Compound, Symmetry, Case, Method, Remark, Result
wurtzite GaN, P63mc, "Ge on Ga's site next to interstitial F, in its lowest form at each charge", HSE06 hybrid DFT, the pair may not be bound; not checked against measurements, ε(2+/0) − Ev 0.22 eV; pressure coefficient of the (+2/0) transition level relative to the valence band maximum -16 meV/GPa; pressure coefficient of EC − ε(+2/0) 54 meV/GPa
C_S substitutional impurity in free-standing monolayer GeS with a puckered honeycomb lattice, -, -, rev-vdW-DF2, such values missed their lab check, ε(0/-) − Ev 1.07 eV; Ec − ε(0/-) 0.58 eV; CTL (0/-1) w.r.t. vacuum -4.08 eV; ε(-/2-) − Ev 1.89 eV; Ec − ε(-/2-) -0.23 eV; CTL (-1/-2) w.r.t. vacuum -3.27 eV
Se on S's site in free-standing monolayer 1T-HfS2, -, -, dielectric-dependent range-separated hybrid r²SCAN, the defect holds the carrier little better than the perfect sheet does; no stable state was found at the charge between them; a charge is only barely stable; such values missed their lab check, ε(2+/0) − Ev 0.20 eV; Ec − ε(2+/0) 2.85 eV; CTL (+2/0) w.r.t. vacuum -7.29 eV
a vacancy of O beside a vacancy of O in the same plane in free-standing monolayer SnO, -, -, r²SCAN+rVV10 + spin-orbit coupling, an unsure charge correction; such values missed their lab check, ε(2+/+) − Ev 0.76 eV; Ec − ε(2+/+) 2.64 eV; CTL (+2/+1) w.r.t. vacuum -5.10 eV
monoclinic As₂Se₃, -, "Br substitutional on Se (Br_Se), Wyckoff position 4e, coordinated by 2 As at 2.43 Å on average", HSE06 hybrid DFT, this method missed its lab check, ε(+/0) − Ev 1.09 eV; Ec − ε(+/0) 0.96 eV; ε(0/-) − Ev 1.38 eV; Ec − ε(0/-) 0.68 eV
cubic AlP, -, As substitutional on Al (As_Al), G0W0@r²SCAN + r²SCAN relaxation energies, not converged with the cell's size; not checked against measurements, ε(2+/+) − Ev 1.08 eV; ε(+/0) − Ev 1.60 eV
an extra Zn atom in amorphous sp²-bonded BN, -, mean over cells' lowest sites, r2SCAN meta-GGA, not checked against measurements; the glass is a bond-switching model, ε(2+/0) − Ev 0.41 eV
zinc-blende AlAs, F-43m, Zn on Al's site, r²SCAN with HSE06 band edges + a polaron self-interaction correction, may be too deep; this method missed its lab check, ε(0/-) − Ev 0.36 eV; Ec − ε(0/-) 1.73 eV